Q: What does transition-state theory on ωB97M-V//r2SCAN+rVV10 give for the reaction [C2H2N3]* + Mo(CO)6 → [C2H2N3]Mo(CO)5* + CO at a full inhibitor layer of 1,2,4-triazole (bound by triazole + NH2* → C2H2N3* + NH3; 3.4 per nm²) on amorphous Si₃N₄, surface groups: 4.3 NH₂/nm² + 4.3 NH/nm² (1.16 nm² supercell, gas pressure 10 Pa) (remark: not checked against measurements; its edge-sharing tetrahedra may be unusually reactive; one patch of a glass that a learned potential made; the slab has a lower form; with estimated vibrations)?
A: The Arrhenius activation energy at 250 °C, relative to the adsorbed state is 1.26 eV, the log10 of the first-order rate constant for reaction of the adsorbed species, in s⁻¹, at 250 °C is 0.8, the log10(k_−1/s⁻¹) for the reverse step at 250 °C is 5.6 and the log10 of the reactive uptake coefficient at 250 °C is -9.4.

Q: What does transition-state theory on optB88-vdW//r2SCAN+rVV10 give for the reaction RuO2(OH)(μ-O)* + H2 → RuHO(OH)2(μ-O)* on methylated amorphous SiO2 (a model of SiOCH), with 2.8 Si-CH3 and 1.4 OH per nm², carrying the product of C-H* + RuO4 → C-(RuO4·H)* (1.45 nm² supercell, gas pressure 10 Pa) (remark: not checked against measurements; one patch of a glass that a learned potential made; the slab may have a lower form)?
A: The Arrhenius activation energy at 250 °C, relative to the adsorbed state is 1.18 eV, the log10 of the first-order rate constant for reaction of the adsorbed species, in s⁻¹, at 250 °C is -0.8, the log10(k_−1/s⁻¹) for the reverse step at 250 °C is -2.7 and the log10(forward TOF / s⁻¹) at 250 °C, without the back reaction is -8.8.

Q: What does transition-state theory on r2SCAN+rVV10 give for the reaction [C5H7O2]* + Hf(MeCp)2Me(OMe) → Me* + [C5H7O2]Hf(MeCp)2(OMe)* (Hf(MeCp)2Me(OMe) = methoxo(methyl)bis(methylcyclopentadienyl)hafnium) at a full inhibitor layer of acetylacetone (enol) (bound by Hacac → C5H7O2* + ½ H2; 2.7 per nm²) on bare Cu(111) (1.48 nm² cell, gas at 10 Pa) (remark: not checked against measurements; from a constrained structure, not a true saddle; the true top may be higher; with estimated vibrations)?
A: The Arrhenius activation energy at 250 °C, relative to the adsorbed state is 0.88 eV, the log10(A / s⁻¹) for the reaction from the adsorbed state at 250 °C is 11.6, the log10 of the first-order rate constant for reaction of the adsorbed species, in s⁻¹, at 250 °C is 3.1 and the log10 of the reactive uptake coefficient at 250 °C is -10.2.

Q: What does transition-state theory on rev-vdW-DF2//r2SCAN+rVV10 give for the reaction HfCp2Me2 → C12H15Hf* + H* (by C-H scission; HfCp2Me2 = bis(cyclopentadienyl)dimethylhafnium) at a full inhibitor layer of pyridine (bound by pyridine → pyridine*; 2.5 per nm²), less one molecule per cell, on Ru(0001) (clean surface) (1.57 nm² supercell, gas pressure 10 Pa) (remark: not checked against measurements; with estimated vibrations)?
A: The Arrhenius activation energy at 250 °C, relative to the adsorbed state is 0.47 eV, the log10 of the first-order rate constant for reaction of the adsorbed species, in s⁻¹, at 250 °C is 8.6, the log10(k_−1/s⁻¹) for the reverse step at 250 °C is 3.7 and the log10 of the reactive uptake coefficient at 250 °C is 0.0.

Task: estimate the transition-state theory on optB88-vdW//r2SCAN+rVV10 result for the reaction O-H* + MoCl5 → O-MoCl4* + HCl at a full inhibitor layer of 3-hexyne (bound by hexyne + H* → C6H11*; 2.5 per nm²) on amorphous HfO₂ with 6.7×10¹⁴ OH/cm² (1.19 nm² supercell, gas pressure 10 Pa) (remark: not checked against measurements; an unconfirmed saddle; one patch of a glass that a learned potential made; the adsorbed precursor is ionized, so this holds only at about one per cell; with estimated vibrations).
Answer: Arrhenius activation energy at 400 °C, relative to the adsorbed state 0.84 eV and log10 of the first-order rate constant for reaction of the adsorbed species, in s⁻¹, at 400 °C 5.6

Q: What does transition-state theory on optB88-vdW//r2SCAN+rVV10 give for the reaction O-H* + Ru(EtCp)2 → O-Ru(EtCp)* + EtCpH (Ru(EtCp)2 = bis(ethylcyclopentadienyl)ruthenium) at a full inhibitor layer of bis(dimethylamino)dimethylsilane (bound by SiMe2(NMe2)2 + H* → SiC4H12N* + C2H7N; 2.3 per nm²), less one molecule per cell, on hydroxylated monoclinic ZrO2(-111), with 4.5 bridging OH per nm² (1.33 nm² cell, gas at 10 Pa) (remark: not checked against measurements; with estimated vibrations)?
A: The Arrhenius activation energy at 250 °C, relative to the adsorbed state is 2.53 eV, the log10 of the first-order rate constant for reaction of the adsorbed species, in s⁻¹, at 250 °C is -11.9, the log10(k_−1/s⁻¹) for the reverse step at 250 °C is 5.0 and the log10 of the reactive uptake coefficient at 250 °C is -17.8.

Q: What does transition-state theory on r2SCAN+rVV10 give for the reaction O-H* + HfCpCl3 → O-Hf(C5H5)Cl2* + HCl (HfCpCl3 = trichloro(cyclopentadienyl)hafnium) on amorphous Al₂O₃ with 7.2×10¹⁴ OH/cm² (1.11 nm² supercell, gas pressure 10 Pa) (remark: this method missed its lab check on sticking probabilities; a higher saddle may lie on the way; a lower path may exist; includes a surface proton's move; one patch of a glass that a learned potential made; other bonds change too; the slab has a lower form; with estimated vibrations)?
A: The Arrhenius activation energy at 250 °C, relative to the adsorbed state is 0.81 eV, the log10(A / s⁻¹) for the reaction from the adsorbed state at 250 °C is 13.5 and the log10 of the first-order rate constant for reaction of the adsorbed species, in s⁻¹, at 250 °C is 5.6.

Q: What does transition-state theory on r2SCAN+rVV10 give for the reaction MoOCl4 → MoOCl3* + Cl* at a full inhibitor layer of butylphosphonic acid (bound by BuPO3H2 → PC4H10O3* + ½ H2; 5.4 per nm²) on W(110) (clean surface) (1.48 nm² supercell, gas pressure 10 Pa) (remark: not checked against measurements; each molecule is taken to wait as the bound ion; from a constrained structure, not a true saddle; the adsorbed precursor is ionized, so this holds only at about one per cell; the inhibitors move aside, over an unknown barrier; the top may be a constrained point on the way into the layer; with estimated vibrations)?
A: The Arrhenius activation energy at 400 °C, relative to the adsorbed state is 1.38 eV, the log10(A / s⁻¹) for the reaction from the adsorbed state at 400 °C is 12.2, the log10 of the first-order rate constant for reaction of the adsorbed species, in s⁻¹, at 400 °C is 1.9 and the log10(forward TOF / s⁻¹) at 400 °C, without the back reaction is 1.9.

Q: What does transition-state theory on optB88-vdW//r2SCAN+rVV10 give for the reaction MoCp2H2 → C10H11Mo* + H* (by C-H scission; MoCp2H2 = bis(cyclopentadienyl)dihydridomolybdenum) at a full inhibitor layer of (dimethylamino)trimethylsilane (bound by SiMe3(NMe2) → SiC5H14N* + ½ H2; 2.0 per nm²) on Mo(110) (clean surface) (1.54 nm² supercell, gas pressure 10 Pa) (remark: not checked against measurements; from a constrained structure, not a true saddle; the inhibitors move aside, over an unknown barrier; the top may be a constrained point on the way into the layer; with estimated vibrations)?
A: The Arrhenius activation energy at 250 °C, relative to the adsorbed state is 0.70 eV, the log10 of the first-order rate constant for reaction of the adsorbed species, in s⁻¹, at 250 °C is 5.4, the log10(k_−1/s⁻¹) for the reverse step at 250 °C is -6.8 and the log10 of the reactive uptake coefficient at 250 °C is -5.3.

Q: What does transition-state theory on rev-vdW-DF2//r2SCAN+rVV10 give for the reaction MoCl5 → MoCl4* + Cl* at a full inhibitor layer of 1,2,4-triazole (bound by triazole → C2H2N3* + ½ H2; 5.6 per nm²) on TiN (100), bare (1.78 nm² supercell, gas pressure 10 Pa) (remark: not checked against measurements; its electronic state is in doubt; with estimated vibrations)?
A: The Arrhenius activation energy at 400 °C, relative to the adsorbed state is 1.96 eV, the log10 of the first-order rate constant for reaction of the adsorbed species, in s⁻¹, at 400 °C is -1.5, the log10(k_−1/s⁻¹) for the reverse step at 400 °C is 0.9 and the log10(forward TOF / s⁻¹) at 400 °C, without the back reaction is -8.1.

Task: estimate the transition-state theory on HSE06-D3(BJ)//r2SCAN+rVV10 result for the reaction Ru(EtCp)2 → C14H17Ru* + H* (by C-H scission; Ru(EtCp)2 = bis(ethylcyclopentadienyl)ruthenium) at a full inhibitor layer of aniline (bound by aniline + OH* → C6H6N* + H2O; 4.2 per nm²) on Cu2O(100) with 5.6 bridging OH per nm² (a model of copper's native oxide) (1.43 nm² cell, gas at 10 Pa) (remark: not checked against measurements; a surface atom is drawn up, over an unknown barrier; from a constrained structure, not a true saddle; with estimated vibrations).
Answer: Arrhenius activation energy at 250 °C, relative to the adsorbed state 3.76 eV, log10 of the first-order rate constant for reaction of the adsorbed species, in s⁻¹, at 250 °C -22.2 and log10 of the reactive uptake coefficient at 250 °C -34.4

Q: What does transition-state theory on rev-vdW-DF2//r2SCAN+rVV10 give for the reaction MoOCl4 → MoOCl3* + Cl* on Ir(111) (clean surface) (1.02 nm² supercell, gas pressure 10 Pa) (remark: this method missed its lab check on sticking probabilities; a lower, reacted state exists; other bonds change too; the adsorbed molecule has a nearly broken bond)?
A: The Arrhenius activation energy at 250 °C, relative to the adsorbed state is 0.18 eV, the log10 of the first-order rate constant for reaction of the adsorbed species, in s⁻¹, at 250 °C is 11.1 and the log10(forward TOF / s⁻¹) at 250 °C, without the back reaction is 4.2.

Q: What does transition-state theory on HSE06-D3(BJ)//r2SCAN+rVV10 give for the reaction O-H* + Hf(NMe2)4 → O-Hf(NMe2)3* + HNMe2 (Hf(NMe2)4 = tetrakis(dimethylamido)hafnium) at a full inhibitor layer of bis(dimethylamino)dimethylsilane (bound by SiMe2(NMe2)2 + H* → SiC4H12N* + C2H7N; 2.0 per nm²) on amorphous TiO₂ with 4.1×10¹⁴ OH/cm² (1.46 nm² supercell, gas pressure 10 Pa) (remark: not checked against measurements; from a constrained structure, not a true saddle; one patch of a glass that a learned potential made; the true top may be higher; with estimated vibrations)?
A: The Arrhenius activation energy at 250 °C, relative to the adsorbed state is 0.75 eV, the log10 of the first-order rate constant for reaction of the adsorbed species, in s⁻¹, at 250 °C is 2.0, the log10(k_−1/s⁻¹) for the reverse step at 250 °C is 1.0 and the log10 of the reactive uptake coefficient at 250 °C is -8.5.